| Crystal | Space group | Method | Remark | E_f [eV atom⁻¹] |
|---|---|---|---|---|
| barium indium phosphide (BaIn₂P₂) | R-3m | GGA-PBEsol | - | -0.60 |
| intermetallic HfPd₃Zn₂ | P4/mmm | HSE | doubtful: it includes the strain energy of another functional's geometry | -0.74 |
| manganese gold germanide (Mn₂AuGe) | P4/mmm | MS-B86bl | - | -0.15 |
| intermetallic SrLaRu₂Sn₂ | P4mm | HSE | doubtful: it includes the strain energy of another functional's geometry | -0.54 |
| AlHf2Ti | P4/mmm | r²SCAN | - | -0.17 |
| H₄Na₄SSe₂Te | Cm | PET-OMat-S+D3(BJ) (machine-learned potential) | - | -0.61 |
| Sn3Ge11 | R3m | SOGGA | doubtful: it includes the strain energy of another functional's geometry | 0.05 |
| bismuth telluride (Bi₂Te₅) | Fdd2 | GGA-PBEsol | - | 0.00 |
| CdCu₂Se₂SiTe₂ | C2 | rev-vdW-DF2 | doubtful: it includes the strain energy of another functional's geometry | -0.21 |
| ReRh2 | Cmcm | AM05 | - | -0.20 |
| cadmium tin selenide (Cd₄SnSe₅) | I4/mmm | LDA | - | -0.46 |
| Nb4N2SnS | P-6m2 | r²SCAN | - | -0.84 |